| Formula | Symmetry | Theory | Result |
|---|---|---|---|
| FeNiP | P-62m, No. 189 | r²SCAN | density 7.16 g/cm³; energy above competing phases 12 meV/atom; cohesive energy 4.66 eV/atom; states at Fermi level 0.42 per eV per atom |
| Al7P5Se3 | P3m1, No. 156 | r²SCAN+rVV10 | density 2.95 g/cm³; energy above competing phases 37 meV/atom; cohesive energy 4.25 eV/atom |
| S4SiZn2 | I-4, No. 82 | r²SCAN | density 3.40 g/cm³; energy above competing phases 25 meV/atom; cohesive energy 3.64 eV/atom |
| LiMgPt2 | Fm-3m, No. 225 | r²SCAN | density 12.41 g/cm³; energy above competing phases 48 meV/atom; cohesive energy 4.39 eV/atom; states at Fermi level 0.25 per eV per atom |
| Hf3La2Mo11O144Y68 | P-1, No. 2 | r²SCAN | density 5.51 g/cm³; energy above competing phases 6 meV/atom; cohesive energy 6.99 eV/atom |
| Ba3O9Ru2 | Cmcm, No. 63 | r²SCAN | density 5.97 g/cm³; energy above competing phases 35 meV/atom; cohesive energy 5.16 eV/atom |
| Ca16YCu31O64 | P1 | r²SCAN+U | density 5.01 g/cm³; energy above competing phases 14 meV/atom |
| SrNb2Se4 | P212121 | r²SCAN | density 5.80 g/cm³; energy above competing phases 25 meV/atom; cohesive energy 4.93 eV/atom |